Calculated properties

compound	symmetry	case	functional	remark	result
antifluorite magnesium methanide	-	-	DFT-LDA	-	ε$_{s}$ 16.1
LiCaSeCl	No. 160	-	TASK	doubtful	hole effective mass m$_{h}$* harmonically averaged over directions 2.993 m₀
Y$_{3}$Au$_{2}$Ga	No. 123	-	rev-vdW-DF2	doubtful: it includes the strain energy of another functional's geometry	enthalpy of formation -0.83 eV atom⁻¹
PtPd3	P-6m2	-	DFT (PBEsol)	-	electron-phonon resistivity at 300 K 18.1 μΩ·cm
ZrSi$_{2}$C$_{3}$	No. 44	-	DFT (PBEsol)	-	lowest zone-center optical phonon frequency (negative if imaginary) 167.1 1/cm; isotropic average of the lattice thermal conductivity tensor at 300 K 32.61 W m⁻¹ K⁻¹; average lattice thermal conductivity of the isotopically pure crystal at 300 K 34.82 W m⁻¹ K⁻¹
2H-gold	-	ε_[11$\bar{2}$0] = +1%, uniaxial	EAM (force field)	without LO-TO splitting	top zone-centre optical mode 129 1/cm
ZnS	R3m	+4.5% biaxial strain in the (0001) plane, other dimensions held	DFT (PBEsol)	-	lowest zone-center optical phonon frequency (negative if imaginary) 57.89 1/cm
TiHfNiAu	No. 99	fixed TiTaNiAu cell	r²SCAN-L	-	calculated bandgap energy 0.00 eV
BeCd$_{2}$S$_{3}$	No. 119	-	DFT (PBEsol)	without LO-TO splitting	top zone-centre optical mode 520 1/cm
chalcopyrite magnesium silicon diphosphide	-	under 1 GPa pressure	PET-OMAD-S (machine-learned potential)	-	isotropic average of the lattice thermal conductivity tensor at 300 K 14.72 W m⁻¹ K⁻¹; lattice thermal conductivity perpendicular to the c axis at 300 K 15.21 W m⁻¹ K⁻¹; lattice contribution to the c-axis thermal conductivity at 300 K 13.73 W m⁻¹ K⁻¹; average lattice thermal conductivity of the isotopically pure crystal at 300 K 14.98 W m⁻¹ K⁻¹
Au$_{3}$AgZn$_{4}$	No. 166	[0001], [11$\bar{2}$0] shear strain component = +3.38%	PET-OMat-S (machine-learned potential)	without LO-TO splitting	top zone-centre optical mode 152 1/cm
Sr$_{2}$ZnSi	No. 38	-	HSEsol	-	calculated bandgap energy 0.00 eV